Computed values

| Compound | Symmetry | Case | Functional | Density of states within about 0.2 eV of the Fermi level [states/eV per atom] | Spin polarisation near the Fermi level [%] | Largest spin moment on one atom [μB] |
|---|---|---|---|---|---|---|
| intermetallic TiCu2Ni2 | I4/mmm, tetragonal | on the lattice of TiCu2Al2 | r2SCAN+rVV10 | 0.835 | -19.29 | 0.801 |